DFT results

Q: What does DFT (r2SCAN) give for Fe13Ir3 [Amm2]?
A: The electrons per atom (filled shells, Fe 3d) is 6.7, the band centre from the Fermi level (filled shells, Fe 3d) is -2.63 eV, the electrons per atom (filled shells, Ir 5d) is 8.0 and the band centre from the Fermi level (filled shells, Ir 5d) is -3.49 eV.

Q: What does r2SCAN+rVV10 give for Y₆GeTe₅ [No. 12]?
A: The electrons per atom (filled shells, Y 4d) is 2.2, the electrons per atom (filled shells, Ge 4s) is 1.3, the band centre from the Fermi level (filled shells, Ge 4s) is -8.81 eV, the electrons per atom (filled shells, Ge 4p) is 3.2, the band centre from the Fermi level (filled shells, Ge 4p) is -2.36 eV and the electrons per atom (filled shells, Te 5s) is 1.6.

Task: estimate the DFT (r2SCAN) result for Fe₅ZnGa₂ [No. 139].
Answer: electrons per atom (filled shells, Fe 3d) 6.8, band centre from the Fermi level (filled shells, Fe 3d) -2.74 eV, electrons per atom (filled shells, Zn 3d) 9.9, band centre from the Fermi level (filled shells, Zn 3d) -7.95 eV, electrons per atom (filled shells, Ga 4s) 1.4 and band centre from the Fermi level (filled shells, Ga 4s) -7.54 eV

Task: estimate the DFT (r2SCAN) result for CaYPd4Ga2 [P-6m2].
Answer: electrons per atom (filled shells, Y 4d) 1.9, band centre from the Fermi level (filled shells, Y 4d) -2.71 eV, electrons per atom (filled shells, Pd 4d) 9.4, band centre from the Fermi level (filled shells, Pd 4d) -3.30 eV, electrons per atom (filled shells, Ga 4s) 1.3 and band centre from the Fermi level (filled shells, Ga 4s) -6.68 eV

Task: estimate the DFT (r2SCAN) result for DyCd₃ [No. 63].
Answer: electrons per atom (filled shells, Dy 5d) 2.9, band centre from the Fermi level (filled shells, Dy 5d) -1.66 eV, electrons per atom (filled shells, Cd 4d) 10 and band centre from the Fermi level (filled shells, Cd 4d) -9.10 eV

Q: What does r2SCAN+rVV10 give for C₆H₄Cl₅NSTe₂ [No. 2]?
A: The electrons per atom (filled shells, C 2p) is 2.7, the band centre from the valence band top (filled shells, C 2p) is -4.70 eV, the electrons per atom (filled shells, H 1s) is 0.7, the band centre from the valence band top (filled shells, H 1s) is -5.47 eV, the electrons per atom (filled shells, N 2p) is 3.7 and the band centre from the valence band top (filled shells, N 2p) is -4.15 eV.

Q: What does DFT (r2SCAN) give for SrGaSbO [No. 186]?
A: The electrons per atom (filled shells, Sb 5p) is 3.9, the band centre from the valence band top (filled shells, Sb 5p) is -2.36 eV, the electrons per atom (filled shells, O 2p) is 5.2 and the band centre from the valence band top (filled shells, O 2p) is -3.68 eV.

Task: estimate the r2SCAN+rVV10 result for K2PdAs2Se6 [P-3].
Answer: electrons per atom (filled shells, As 4p) 2.9, electrons per atom (filled shells, Se 4p) 4.5 and band centre from the valence band top (filled shells, Se 4p) -2.54 eV

Task: estimate the DFT (r2SCAN) result for K₃Na₂LiPoO₆ [No. 9].
Answer: electrons per atom (filled shells, K 3p) 6.0, band centre from the valence band top (filled shells, K 3p) -12.32 eV, electrons per atom (filled shells, Po 6p) 1.4, band centre from the valence band top (filled shells, Po 6p) -3.84 eV, electrons per atom (filled shells, O 2p) 5.2 and band centre from the valence band top (filled shells, O 2p) -1.22 eV

Q: What does DFT (r2SCAN) give for Sr2Cu2TeSeF2 [P4mm]?
A: The electrons per atom (filled shells, Se 4p) is 5.2, the band centre from the valence band top (filled shells, Se 4p) is -3.68 eV, the electrons per atom (filled shells, F 2p) is 5.8 and the band centre from the valence band top (filled shells, F 2p) is -6.34 eV.

Task: estimate the DFT (r2SCAN) result for Bi₂Pd(SeO₃)₄ [No. 14].
Answer: electrons per atom (filled shells, Se 4p) 2.1, band centre from the valence band top (filled shells, Se 4p) -5.31 eV, electrons per atom (filled shells, O 2p) 4.9 and band centre from the valence band top (filled shells, O 2p) -3.34 eV

Task: estimate the DFT (r2SCAN) result for MgGa₁₂ [No. 204].
Answer: electrons per atom (filled shells, Ga 4s) 1.2, band centre from the Fermi level (filled shells, Ga 4s) -5.50 eV, electrons per atom (filled shells, Ga 4p) 1.9 and band centre from the Fermi level (filled shells, Ga 4p) -4.13 eV